Computed values

[r²SCAN+rVV10] MgBr2/WTeSe bilayer: binding energy between the layers = 12.2 meV/Å^2, interlayer spacing = 3.57 angstrom, interface dipole = -0.0909 eV
[r²SCAN+rVV10] MoSeS/WTeS bilayer: binding energy between the layers = 17.7 meV/Å^2, interlayer spacing = 3.35 angstrom, interface dipole = 0.0231 eV
[r²SCAN+rVV10] MoSeTe on ZrSeS (remark: unreliable, as it has next to no gap): binding energy between the layers = 15.7 meV/Å^2, interlayer spacing = 3.60 angstrom, interface dipole = -0.215 eV
[r²SCAN+rVV10] BN/PbFI bilayer: binding energy between the layers = 12.5 meV/Å^2, interlayer spacing = 3.57 angstrom, interface dipole = -0.0869 eV
[r²SCAN+rVV10] WSe2 on MoSi2N4: binding energy between the layers = 19.2 meV/Å^2, interlayer spacing = 3.41 angstrom, interface dipole = 0.124 eV
[r²SCAN+rVV10] MoSe2 on PtSeS: binding energy between the layers = 16.4 meV/Å^2, interlayer spacing = 3.38 angstrom, interface dipole = -0.162 eV
[r²SCAN+rVV10] BiITe/WSe2 bilayer: binding energy between the layers = 14.0 meV/Å^2, interlayer spacing = 3.61 angstrom, interface dipole = 0.0130 eV
[r²SCAN+rVV10] MoSeS on InSe: binding energy between the layers = 14.3 meV/Å^2, interlayer spacing = 3.40 angstrom, interface dipole = 0.0419 eV
[r²SCAN+rVV10] Mo0.75W0.25S2 on PtSeS: binding energy between the layers = 16.0 meV/Å^2, interlayer spacing = 3.36 angstrom, interface dipole = -0.0263 eV
[r²SCAN+rVV10] WSe2 on PtTe2: binding energy between the layers = 15.7 meV/Å^2, interlayer spacing = 3.65 angstrom, interface dipole = 0.00946 eV
[r²SCAN+rVV10] Sb2Te2Se/MoTeS bilayer: binding energy between the layers = 16.6 meV/Å^2, interlayer spacing = 3.47 angstrom, interface dipole = -0.171 eV
[r²SCAN+rVV10] ZrSeS on Bi2Te3: binding energy between the layers = 13.5 meV/Å^2, interlayer spacing = 3.45 angstrom, interface dipole = 0.130 eV
[r²SCAN+rVV10] ZrS2/Mo0.5W0.5S2 bilayer: binding energy between the layers = 15.8 meV/Å^2, interlayer spacing = 3.31 angstrom, interface dipole = 0.0887 eV
[r²SCAN+rVV10] BiOCl/MoTe2 bilayer: binding energy between the layers = 14.0 meV/Å^2, interlayer spacing = 3.59 angstrom, interface dipole = -0.0170 eV
[r²SCAN+rVV10] BN/WSe2 bilayer: binding energy between the layers = 17.3 meV/Å^2, interlayer spacing = 3.50 angstrom, interface dipole = -0.150 eV
[r²SCAN+rVV10] SnSe2/MoS2 bilayer: binding energy between the layers = 15.2 meV/Å^2, interlayer spacing = 3.44 angstrom, interface dipole = -0.0368 eV
[r²SCAN+rVV10] PtS2/ZrNCl bilayer: binding energy between the layers = 13.2 meV/Å^2, interlayer spacing = 3.36 angstrom, interface dipole = 0.0890 eV
[r²SCAN+rVV10] InOCl/ZrSeS bilayer: binding energy between the layers = 10.0 meV/Å^2, interlayer spacing = 3.31 angstrom, interface dipole = -0.0370 eV
[r²SCAN+rVV10] MoS2/In2Se3-tet bilayer: binding energy between the layers = 14.6 meV/Å^2, interlayer spacing = 3.45 angstrom, interface dipole = 0.0379 eV
[r²SCAN+rVV10] Mg(OH)2/ZrNI bilayer: binding energy between the layers = 12.9 meV/Å^2, interlayer spacing = 2.81 angstrom, interface dipole = -0.0432 eV
[r²SCAN+rVV10] BN/PdS2 bilayer: binding energy between the layers = 15.9 meV/Å^2, interlayer spacing = 3.28 angstrom, interface dipole = -0.183 eV
[r²SCAN+rVV10] Mo0.25W0.75Se2/PtSeS bilayer: binding energy between the layers = 16.3 meV/Å^2, interlayer spacing = 3.41 angstrom, interface dipole = -0.152 eV
[r²SCAN+rVV10] MoSeTe/PtSSe bilayer: binding energy between the layers = 16.0 meV/Å^2, interlayer spacing = 3.69 angstrom, interface dipole = -0.139 eV
[r²SCAN+rVV10] Sb2Te3/InSe bilayer: binding energy between the layers = 13.3 meV/Å^2, interlayer spacing = 3.52 angstrom, interface dipole = -0.0860 eV
[r²SCAN+rVV10] LaOCl/BiClTe bilayer: binding energy between the layers = 10.2 meV/Å^2, interlayer spacing = 3.51 angstrom, interface dipole = -0.0623 eV
[r²SCAN+rVV10] HfS2/WSe2 bilayer: binding energy between the layers = 15.6 meV/Å^2, interlayer spacing = 3.47 angstrom, interface dipole = 0.0659 eV
[r²SCAN+rVV10] Mo0.5W0.5Se2/HfSe2 bilayer: binding energy between the layers = 15.7 meV/Å^2, interlayer spacing = 3.50 angstrom, interface dipole = -0.0544 eV
[r²SCAN+rVV10] PtSe2/SnSe bilayer: binding energy between the layers = 21.3 meV/Å^2, interlayer spacing = 3.22 angstrom, interface dipole = 0.282 eV
[r²SCAN+rVV10] PtSe2 on Mo0.5W0.5S2: binding energy between the layers = 15.9 meV/Å^2, interlayer spacing = 3.41 angstrom, interface dipole = -0.0361 eV
[r²SCAN+rVV10] HfSeS/In2Se3-oct bilayer: binding energy between the layers = 13.2 meV/Å^2, interlayer spacing = 3.39 angstrom, interface dipole = -0.00642 eV
[r²SCAN+rVV10] CdBr2 on BiOBr: binding energy between the layers = 9.98 meV/Å^2, interlayer spacing = 3.49 angstrom, interface dipole = -0.0191 eV
[r²SCAN+rVV10] WSe2 on InSe: binding energy between the layers = 14.3 meV/Å^2, interlayer spacing = 3.52 angstrom, interface dipole = -0.0443 eV